Computed values

Q: What does r²SCAN+rVV10 give for Ag2TaNbTe5 [P-1]?
A: The ΔHf is -0.34 eV per atom.

Q: What does the RPA on formation and cohesion (on r²SCAN's orbitals) give for CaZr3P4 [R-3m] (remark: from hcp Zr)?
A: The RPA energy of formation ΔEf is -1.43 eV per atom.

Task: estimate the r²SCAN+U result for NaMn3V4O12 [Im-3].
Answer: net magnetic moment μ 0.90 μ_B/atom

Task: estimate the DFT (r2SCAN) result for Mg2Mn3Si [C2].
Answer: net magnetic moment μ 0.00 μ_B/atom

Task: estimate the r²SCAN+rVV10 result for HfTi2O6 [P21/c].
Answer: density 6.01 g/cm³, energy above the convex hull of competing phases 26 meV atom⁻¹ and cohesive energy 7.25 eV per atom

Task: estimate the DFT (r2SCAN) result for Mn3InAl5 [P4/nmm].
Answer: ΔHf -0.22 eV per atom

Task: estimate the DFT (r2SCAN) result for NbWMn6 [P4/mmm] (remark: the magnetic order is undecided).
Answer: net magnetic moment μ 1.25 μ_B/atom

Q: What does DFT (r2SCAN) give for Ti6Ge [P63/m]?
A: The net magnetic moment μ is 0.00 μ_B/atom.

Q: What does DFT (r2SCAN) give for CaGa2Si2 [P-3m1] (no spin)?
A: The ΔHf is -0.26 eV per atom.

Q: What does DFT (r2SCAN) give for Be4SiN4 [Pmma]?
A: The shear elastic modulus is 201 GPa and the elastic modulus is 472 GPa.

Q: What does r²SCAN+rVV10 give for SnGeO [P21/m]?
A: The V/N is 18.9 Å3/atom.

Task: estimate the DFT (r2SCAN) result for Ti5Mn4 [I4/mmm] (remark: the magnetic order is undecided).
Answer: net magnetic moment μ 0.00 μ_B/atom

Q: What does DFT (r2SCAN) give for a (10-11) slab of La2MoO6 [P-3]?
A: The γ_surf is 0.69 J m⁻².

Q: What does r²SCAN+U, by a search for non-collinear orders give for Na2Mn3O4 [P-3m1]?
A: The net magnetic moment (non-collinear calculation) is 0.00 μB per formula unit.

Task: estimate the derived from the RPA on the volume (on r²SCAN's orbitals) result for Sc3Ge [Pnma].
Answer: mass density ρ within the random phase approximation (RPA) 3.93 g/cm³

Task: estimate the RPBE result for Os3CuAl6 [P4/mmm] (compare: mixture).
Answer: volume V from the Hammer–Hansen–Nørskov functional (RPBE) 14.15 Å3/atom and RPBE formation energy -0.458 eV per atom

Task: estimate the DFT (r2SCAN) result for the (0001) surface of Na3BO3 [P63/m].
Answer: E_vac − E_VBM 4.79 eV

Q: What does hybrid DFT (HSE06) give for Ba2Fe3O6(O2) [I222]?
A: The V/N is 18.7 Å3/atom.

Task: estimate the DFT (r2SCAN) result for ZrMoO4 [P21/c].
Answer: V/N 11.9 Å3/atom

Q: What does r²SCAN+rVV10 give for Pt2In2Te5 [P-3m1]?
A: The net magnetic moment μ is 0.00 μ_B/atom.

Task: estimate the r²SCAN+rVV10 result for GaCrMoTe4 [P21/m].
Answer: density 6.62 g/cm³, energy above the convex hull of competing phases 82 meV atom⁻¹, cohesive energy 3.56 eV per atom and Fermi-level density of states 0.20 per eV per atom

Task: estimate the hybrid DFT (HSE06) result for Li4AgTiSi2O9 [P4mm].
Answer: calculated smallest valence-to-conduction band separation at the same k-point 2.33 eV, density 3.42 g/cm³ and energy above the convex hull of competing phases 79 meV atom⁻¹

Task: estimate the DFT (r2SCAN) result for CuGaO3 [C2/m].
Answer: ΔHf -1.28 eV per atom

Task: estimate the DFT (r2SCAN) result for TiNb2Al [P42/mmc].
Answer: maximum local moment m_max 0.35 Bohr magnetons, Js 0.00 T, absolute value of the spin polarization at EF 0.00 % and lowest energy among non-FM spin configurations, referenced to FM -4 meV per magnetic atom